Within PBEsol, the (0001) surface of hexagonal LaBr3 (P63/m) (20.0 Å film) is found to have an ionization potential (IP) of 6.44 eV.
Within HSE06, Ti4Mo (I4/m) (remark: doubtful: it includes the strain energy of another functional's geometry) is found to have a formation enthalpy of 0.00 eV atom⁻¹.
V4Cr3Ru (Pmmm) was studied in r²SCAN, where its mean density of states in a window of roughly ±0.4 eV centred on EF equals 0.659 states/eV per atom, its isotropic shear modulus μ (Hill approximation) equals 97.97 GPa, its Hill Young's modulus EH equals 259.7 GPa, its polycrystalline Poisson's ratio ν (Hill average) equals 0.325, its polycrystalline longitudinal sound velocity equals 7.019 km/s and its polycrystalline transverse sound velocity equals 3.571 km/s.
The point defect Fe_V in CV₂ (P3̄m1) (sublattice concentration 1/18) was studied in r²SCAN, where its ΔE_sub equals 1.78 eV.
Within r2SCAN+D4, the point defect Te_Se in a sheet of Th₂S₂SeH₂ (sublattice concentration 1/4) is found to have an ionization potential (IP) of 7.42 eV.
The point defect Ag_Au in AuSr₂Ge₃ (Fmmm) (sublattice concentration 1/4) was studied in HISS, where its mean density of states in a window of roughly ±0.4 eV centred on EF equals 0.141 states/eV per atom.
The point defect Au_Zn (next to 8 Mg and 4 Zn) in Zn₃Mg₅ (C2/m) (sublattice concentration 1/12) was studied in HSE06 (remark: doubtful), where its mean density of states in a window of roughly ±0.4 eV centred on EF equals 0.278 states/eV per atom.
Within HSE12s, the AgSr₂(101) surface (I4/mcm) (film 10.5 angstroms in thickness) is found to have a work function φ of 2.58 eV.
Neutral vanadium on the Br site (next to 3 V) in a sheet of CdV₂Br₆ (27-atom host supercell, chemical potentials taken from the elemental phases) was studied in r²SCAN (remark: not the ground state; doubtful), where its E_f equals 6.65 eV.
GaIn₂Te₃ (I4/mmm) was studied in r²SCAN, where its lattice parameter along the a axis equals 4.361 angstrom, its cell parameter along the c axis equals 18.15 angstrom, its crystallographic density Dx equals 6.564 g/cm³, its average nearest-neighbour interatomic distance equals 3.002 angstrom and its minimum interatomic distance equals 3.001 angstrom.
the beta1-UK₂F₆(101̄0) surface (film 11.3 angstroms in thickness) was studied in PBEsol, where its electron affinity (EA) equals 2.67 eV.
the HfRb₄Te₄(110) surface (I4̄2m) (film 10.5 angstroms in thickness) was studied in N12, where its electron affinity (EA) equals 1.72 eV.
A nanosheet of Mo₃Ta₃S₅NSe₆ (long dopant–dopant distance) was studied in HSE06, where its mean density of states in a window of roughly ±0.4 eV centred on EF equals 0.294 states/eV per atom.
Within r²SCAN, the point defect Cd_V in scheelite-type VYO₄ (sublattice concentration 1/4) is found to have a cell spin magnetic moment of 3 Bohr magnetons and a highest spin moment of any atom of 0.627 Bohr magnetons.
The point defect v_Mg (q = 0) (12-fold site) in Al₄Mg₈Ca (C2/m) (26-atom host supercell, chemical potentials taken from the elemental phases) was studied in HSE06 (remark: doubtful: it includes the strain energy of another functional's geometry), where its E_f equals 0.84 eV.
The point defect Ni_Ti in Au₄Ti (C2/m) (sublattice concentration 1/6) was studied in PET-OMat-S (machine-learned potential), where its ΔE_sub equals 1.83 eV.